Crystal; Space group; Method; Lowest q = 0 optical phonon frequency ν_opt (minus sign if imaginary) [1/cm]
WMoS2Te2; P-6m2; r2SCAN+rVV10; 28.08